Simulation summary

According to optB88-vdW//rev-vdW-DF2, the reaction Cu(dmap)2* → Cu(CH3N(CH3)CH2C(CH3)O)(dmap)* + H* on Al-terminated θ-CuAl2(001) precovered with 16.4 H per nm² (1.83 nm² cell, dmap: 1-dimethylamino-2-propoxide) (remark: the same calculation in rev-vdW-DF2 missed its lab check on clean surfaces' barriers; the saddle has no imaginary mode on a rigid slab; the surface itself rearranges; the layer rearranges into a higher form than its reference, and a lower one may exist; may include a further rebuilding of the surface) has a transition-state energy referenced to the vapor-phase reactant of -1.76 eV.

According to LC-ωPBE-D3(BJ)/SMD//B3LYP-D4 with no outer waters, the aqueous conversion of [Bi(C6H4O7)(H2O)3]⁻ (distorted pentagonal pyramidal, singlet, ligand bound by 1 alcohol O and 2 carboxyl O) to [Bi(C6H4O7)(H2O)4]⁻ (pentagonal bipyramidal, singlet, ligand bound by 1 alcohol O and 2 carboxyl O) (balanced by liquid water; ligand, in any protonation state: citrate) (remark: not checked against measurements) has a standard Gibbs energy difference (products − reactants) at 25 °C of 13.4 kJ mol⁻¹.